Calculated properties

According to r2SCAN, Ir5Ta4 in #139 has a states at the Fermi level of 0.61 per eV per atom.
According to r2SCAN, titanite-type AlCaFO4Si has a mean Bader charge (Ca) of 1.64 e, a mean Bader charge (Al) of 2.62 e, a mean Bader charge (Si) of 3.32 e, a mean Bader charge (O) of -1.67 e and a mean Bader charge (F) of -0.91 e.
At the r²SCAN+rVV10 level, C8H2Br4S2 in C2/c shows a hole mass (along b) of 2.8 m_e and a hole mass (at 5° from [101]) of 43 m_e.
According to r²SCAN+rVV10, Ca2La3Sb3 in P63/mcm has a site moments (Ca) of 0.13 μB, a site moments (La) of 0.17 μB and a site moments (Sb) of -0.03 μB.
At the HSE06 level, Pb2SbI in R-3m shows a calculated least direct gap of 0.24 eV and a calculated band gap with spin-orbit coupling of 0.00 eV.
According to r²SCAN+rVV10 shifted to the HSE06 gap, Ba2PuS6U in #14 has a calculated onset above band gap of 0.06 eV, an onset of direct absorption at 10 per μm of 2.19 eV, a direct absorption at 589 nm of 7.5 per μm and an efficiency of an ideal solar cell 0.5 μm thick by direct absorption of 25.5 %.
At the r²SCAN+rVV10 level, Ge2Hg3K2Te8 in #5 shows a field gradient Vzz (K) of 0.42 ×10²¹ V/m², a field gradient's asymmetry (K) of 0.80, a quadrupole coupling size (K) of 0.618 MHz, a highest NQR line (K) of 0.340 MHz, a field gradient Vzz (Ge) of 2.39 ×10²¹ V/m² and a field gradient's asymmetry (Ge) of 0.45.
At the r2SCAN level, Hf2NiPd3 in #99 shows an interband ε2 (0.5 eV) of 35, an interband ε2 (0.75 eV) of 29, an interband ε2 (1 eV) of 22, an interband ε2 (1.25 eV) of 14, an interband ε2 (1.5 eV) of 11 and an interband ε2 (2 eV) of 10.
According to r²SCAN+rVV10, Sn3WO6 in C2/c has an electrons per atom (filled shells, Sn 5s) of 1.6, a band centre from the valence band top (filled shells, Sn 5s) of -4.11 eV, an electrons per atom (filled shells, Sn 5p) of 1.1, a band centre from the valence band top (filled shells, Sn 5p) of -3.17 eV, an electrons per atom (filled shells, W 5d) of 3.1 and a band centre from the valence band top (filled shells, W 5d) of -5.36 eV.
According to r²SCAN+U+rVV10, BrIO2V2 in #25 has a quadrupole coupling size (Br) of 102 MHz and a highest NQR line (Br) of 50.9 MHz.
According to r²SCAN+rVV10, IO2 in P21/c has a mean electron mass of 1.10 m_e.
At the r2SCAN level, Rh2SbSc in #225 shows an electrons per atom (filled shells, Sb 5p) of 3.4 and a band centre from the Fermi level (filled shells, Sb 5p) of -4.91 eV.
At the r²SCAN+rVV10 level, Rb6I3Br2Cl in C2/m shows a quadrupole coupling size (Cl) of 1.22 MHz and a highest NQR line (Cl) of 0.664 MHz.
According to r²SCAN+rVV10, Hg(CF3SO3)2·2H2O in P-1 has a mean Bader charge (Hg) of 1.27 e, a mean Bader charge (H) of 0.66 e, a mean Bader charge (C) of 1.88 e, a mean Bader charge (S) of 3.45 e, a mean Bader charge (O) of -1.32 e and a mean Bader charge (F) of -0.66 e.
At the r2SCAN level, Mo4V3W in #123 shows an electrons per atom (filled shells, V 3d) of 3.9, a band centre from the Fermi level (filled shells, V 3d) of -1.67 eV, an electrons per atom (filled shells, W 5d) of 4.9, a band centre from the Fermi level (filled shells, W 5d) of -2.73 eV, an electrons per atom (filled shells, Mo 4d) of 5.3 and a band centre from the Fermi level (filled shells, Mo 4d) of -2.32 eV.
According to r2SCAN, LaPdSi2Zn in #119 has a field gradient Vzz (La) of 1.96 ×10²¹ V/m², a field gradient's asymmetry (La) of 0.00, a quadrupole coupling size (La) of 9.78 MHz, a highest NQR line (La) of 2.10 MHz, a field gradient Vzz (Pd) of -4.35 ×10²¹ V/m² and a field gradient's asymmetry (Pd) of 0.00.
According to r2SCAN, Ni2Rh3V3 in #71 has a resistivity times mean free path along worst axis of 30.2 ×10⁻¹⁶ Ω m².
According to r²SCAN shifted to the HSE06 gap + SOC, BiCa2PRb2 in #99 has a calculated onset above band gap of 0.32 eV, an onset of direct absorption at 10 per μm of 2.29 eV, a direct absorption at 589 nm of 5.8 per μm and an efficiency of an ideal solar cell 0.5 μm thick by direct absorption of 25.4 %.
At the r2SCAN level, GaRh2Zn in #123 shows a unscreened plasma energy of free electrons of 5.79 eV, a least unscreened plasma energy over polarisations of 5.71 eV, a lowest plasmon of 19.14 eV, a sunlight absorbed by an opaque piece of 43 %, a daylight through a 10 nm film of 26 % and a width of hyperbolic range of 0.00 eV.
According to r2SCAN, the 193Ir Mössbauer spectrum of Ir2ScTi2 in #63 has a mean isomer shift against Ir metal of 1.46 mm/s.
At the r²SCAN+rVV10 level, AsBaCuSe3 in #11 shows a field gradient Vzz (Ba) of -6.56 ×10²¹ V/m², a field gradient's asymmetry (Ba) of 0.15, a quadrupole coupling size (Ba) of 37.4 MHz, a highest NQR line (Ba) of 18.8 MHz, a field gradient Vzz (Cu) of 1.63 ×10²¹ V/m² and a field gradient's asymmetry (Cu) of 0.40.
According to r2SCAN, Sr2Pd3CuAs4 in P-4m2 has a field gradient Vzz (Sr) of 0.97 ×10²¹ V/m², a field gradient's asymmetry (Sr) of 0.87, a quadrupole coupling size (Sr) of 7.12 MHz, a highest NQR line (Sr) of 1.11 MHz, a field gradient Vzz (Cu) of 0.53 ×10²¹ V/m² and a field gradient's asymmetry (Cu) of 0.00.
According to r2SCAN, Cu4Ga3Sc2Zn in #115 has a nearest neighbours (Cu–Ga) of 2.32 Å, a nearest neighbours (Cu–Zn) of 2.44 Å and a nearest neighbours (Sc–Cu) of 2.93 Å.
According to r2SCAN, FeGeNSr2 in #11 has a mean Bader basin volume (Sr) of 20.1 Å³, a mean Bader basin volume (Fe) of 17.9 Å³, a mean Bader basin volume (Ge) of 37.7 Å³ and a mean Bader basin volume (N) of 19.4 Å³.
According to r2SCAN, NaO3RaTl in #15 has a field gradient Vzz (Ra) of 7.38 ×10²¹ V/m² and a field gradient's asymmetry (Ra) of 0.51.
According to r2SCAN, GeO5PtSr in #15 has an electrons per atom (filled shells, O 2p) of 5.0 and a band centre from the valence band top (filled shells, O 2p) of -4.39 eV.
According to r2SCAN, Ga9Ru5Sr2 in #139 has a states at the Fermi level of 0.39 per eV per atom.
According to r2SCAN, PdSiTa in #62 has a volume of 15 Å³/atom.
According to r2SCAN, Co2PtRh2 in #12 has an energy of formation of 0.0 eV/atom.
According to r2SCAN, Ca3Ge3Ni2 in #63 has a states at the Fermi level per eV per atom of its element (Ca 3d) of 0.42, a states at the Fermi level per eV per atom of its element (Ni 3d) of 0.73, a states at the Fermi level per eV per atom of its element (Ge 4s) of 0.032 and a states at the Fermi level per eV per atom of its element (Ge 4p) of 0.66.
At the r²SCAN+U level, U2Am3O10 in C2/m shows a mean Bader charge (U) of 2.86 e, a mean Bader charge (Am) of 2.21 e and a mean Bader charge (O) of -1.24 e.
At the r²SCAN+rVV10 level, IrLa4Se3 in #65 shows a wavelength (dip in reflectance) of 650 nm and a reflectance (dip in reflectance) of 21 %.